First-principles data

We ran HSE06 on the Na_Ga defect in alpha-GaN (charge 0, spin 1, about Cs symmetry, nucleus: Na with 4 N at 2.18 to 2.25 Å, part of the defect, 2.25 Å from the atom with the most spin) (remark: the isotropic part lacks core polarization) and found that its ²³Na isotropic hyperfine coupling constant is -8.26 MHz and its b(²³Na) [A∥ = a + 2b] is -5.46 MHz.
We ran r2SCAN+rVV10 on the reaction O-H* + Mo(C6H6)2 → O-Mo(C6H6)(C6H6·H)* on hydroxylated monoclinic ZrO2(-111), with 4.5 bridging OH per nm² (1.33 nm² cell) (remark: not checked against measurements; a structure isn't fully relaxed) and found that its energy of the adsorbed products relative to the separated reactants is -0.12 eV.
When O interstitial near the amorphous HfO₂/amorphous In₃GaZn₂O₈ interface (1.0 Å into the amorphous HfO2 from interface 1, bonded to 1 In + 2 O at charge +2, bonded to 1 Hf + 1 In + 1 Zn at charge -2) is calculated with HSE06 (remark: one site in one model; this method missed its lab check), the isotropic 17O hyperfine parameter at the most spin-polarized atom in charge state -1 is -46.1 MHz.
We ran PBEsol on the 180° domain wall on (100) in tetragonal KNbO3 (at -3% biaxial strain across the polar axis) (remark: the same calculation in r2SCAN+rVV10 missed its lab check) and found that its width 2ξ of the hyperbolic-tangent domain wall profile is 2.0 Å.